Calculated properties

[r2SCAN] Ti2Rh3Ge (Cmmm): formation energy = -0.74 eV/atom